First-principles data

binary-encounter-Bethe (BEB) theory on Hartree-Fock orbitals with an ωB97M-V threshold run on gaseous SiHI2, name: diiodosilyl radical (remark: not checked against measurements) finished: total electron-impact ionization cross section at 70 eV = 13.8 Å², total electron-impact ionization cross section at 100 eV = 12.5 Å², total electron-impact ionization cross section at 200 eV = 8.99 Å², total electron-impact ionization cross section at 500 eV = 4.88 Å², total electron-impact ionization cross section at 1000 eV = 2.87 Å²
binary-encounter-Bethe (BEB) theory on Hartree-Fock orbitals with an ωB97M-V threshold run on gaseous SeH(iPr), name: hydrido(isopropyl)selenium (remark: not checked against measurements) finished: total electron-impact ionization cross section at 70 eV = 12.6 Å², total electron-impact ionization cross section at 100 eV = 12.1 Å², total electron-impact ionization cross section at 200 eV = 9.28 Å², total electron-impact ionization cross section at 500 eV = 5.31 Å², total electron-impact ionization cross section at 1000 eV = 3.18 Å²
binary-encounter-Bethe (BEB) theory on Hartree-Fock orbitals with an ωB97M-V threshold run on gaseous CuH(dmap), name: (1-dimethylamino-2-propoxo)hydridocopper (remark: not checked against measurements; Hartree-Fock's electronic state may differ from DFT's) finished: total electron-impact ionization cross section at 70 eV = 18.2 Å², total electron-impact ionization cross section at 100 eV = 18.3 Å², total electron-impact ionization cross section at 200 eV = 15.4 Å², total electron-impact ionization cross section at 500 eV = 9.63 Å², total electron-impact ionization cross section at 1000 eV = 6.01 Å²
binary-encounter-Bethe (BEB) theory on Hartree-Fock orbitals with an ωB97M-V threshold run on gaseous WF3(OH), name: trifluoro(hydroxo)tungsten (remark: not checked against measurements; Hartree-Fock's electronic state may differ from DFT's) finished: total electron-impact ionization cross section at 70 eV = 7.96 Å², total electron-impact ionization cross section at 100 eV = 8.43 Å², total electron-impact ionization cross section at 200 eV = 7.63 Å², total electron-impact ionization cross section at 500 eV = 4.99 Å², total electron-impact ionization cross section at 1000 eV = 3.17 Å²